Calculated properties

β-Ga2O3(100) contacted by Cr3Ge | r2SCAN meta-GGA | energy per unit interface area: 2.14 J m-2
orthorhombic NiSi(001) on trigonal CaMg2Sb2(10-11) | r2SCAN+rVV10 | minimum interfacial distance: 2.44 Å | interface dipole potential: 1.45 eV
orthorhombic InGaN2(100) [wurtzite (11-20)] on trigonal Mg3Nb6O11(0001) | r2SCAN+rVV10 | ideal work of separation (W_sep): 1.59 J m-2 | minimum interfacial distance: 1.91 Å | interface dipole potential: 0.46 eV
Cr(110) deposited on Hf-ended SrHfO3(101) | r2SCAN+rVV10 with HSE06 band edges | Schottky barrier height for electrons: 2.25 eV